Computed values

Task: estimate the DFT-r2SCAN result for a S_{Br} center in SrHBr in P4/nmm (1 out of 16).
Answer: substitution energy E_sub 2.49 eV

Task: estimate the r2SCAN+rVV10 result for a neutral V_{Sn} center in Na₂CoSnO₄ in C2/m (32 atoms per supercell, pure elements as reference) (remark: doubtful: it includes the strain energy of another functional's geometry).
Answer: formation enthalpy 5.34 eV